{"formula": "BaCu2SnSe4", "sg": "Ama2", "case": "V substituting for Sn, 1 in 4", "xc": "GGA-PBEsol", "total magnetization of the cell [Bohr magnetons]": 1, "maximum atom-resolved spin moment [Bohr magnetons]": 1.082}
{"formula": "UNi4In", "sg": "F-43m", "case": "Ge substituting for In, 1 in 4", "xc": "LDA", "remark": "doubtful: it includes the strain energy of another functional's geometry", "ΔE_sub [eV]": -0.20}
{"formula": "Sn₅HgSe₆", "sg": "C2/m", "xc": "HSE06", "calculated band gap [eV]": 0.00}
{"formula": "NbPdSi", "sg": "Pnma", "case": "Ni substituting for Pd, 1 in 8", "xc": "r²SCAN+rVV10", "ΔE_sub [eV]": 0.05}
{"formula": "Y3GeC", "sg": "Pm-3m", "xc": "HSE06", "near-Fermi-level density of states (DOS, window half-width ≈ 0.4 eV) [states/eV per atom]": 0.369}
{"formula": "Cu2GeSe3", "sg": "Cmc21", "case": "(100) surface, 17.5 Å film", "xc": "HSEsol", "calculated band gap [eV]": 1.16, "measured": "bulk Cu2GeSe3 (monoclinic): band gap 0.78 eV"}
{"formula": "face-centered cubic zirconium", "case": "(110)-oriented surface, 14.2 Å slab", "xc": "GGA-PBEsol", "workfunction [eV]": 3.34, "measured": "Zr (phase not stated): work function 4.12 eV (Richardson plot, bulk metal, thermionic emission)"}
{"formula": "HfTa₄Nb₂C₇", "sg": "P1̄", "case": "neutral missing niobium atom (v_Nb), calculated in a cell of 28 atoms", "xc": "HISS", "near-Fermi-level density of states (DOS, window half-width ≈ 0.4 eV) [states/eV per atom]": 0.187}
{"formula": "HfWZn₄", "sg": "F4̄3m", "case": "neutral missing tungsten atom (v_W), 24-atom supercell, referenced to the pure elements", "xc": "LDA", "remark": "doubtful: it includes the strain energy of another functional's geometry", "E_form [eV]": 1.34}
{"formula": "FeRh₂Ge", "case": "(100)-cut slab, slab thickness of about 8 Å, indexed in the ordered cell, Fe atoms nearest the surface replaced with Co", "xc": "r²SCAN", "magnetic moment [μB per atom]": 0.90}
{"formula": "Y₆RuRh₅", "sg": "Cmmm", "xc": "PET-OMat-S (machine-learned potential)", "formation energy from the elements [eV atom⁻¹]": -0.75}
{"formula": "In₃AlN₄", "sg": "Pmn2₁", "case": "neutral indium-on-aluminum antisite defect (In_Al), calculated in a cell of 32 atoms", "xc": "r²SCAN", "average nearest-neighbor outward relaxation at the defect site [Å]": 0.184, "maximum change in position of a host atom [Å]": 0.215}
{"formula": "CoCuAl₄", "sg": "P3m1", "xc": "MS-PBEl", "near-Fermi-level density of states (DOS, window half-width ≈ 0.4 eV) [states/eV per atom]": 0.408, "spin polarization near the Fermi level [%]": -17.80, "maximum atom-resolved spin moment [Bohr magnetons]": 0.907}
{"formula": "GaAlAs2", "sg": "P3m1", "case": "Si substituting for Al (site 3 of 3), 1 in 9", "xc": "GGA-PBEsol", "ΔE_sub [eV]": 1.60}
{"formula": "Ag₂CdSiSeTe₃", "sg": "Cm", "case": "(010)-oriented surface, 8.8 Å slab", "xc": "r²SCAN", "surface energy [J/m²]": 0.35}
{"formula": "lanthanum sulfofluoride (LaSF)", "sg": "P6₃/mmc", "xc": "GGA-PBEsol", "a [Å]": 4.131, "length of lattice vector c [Å]": 7.667}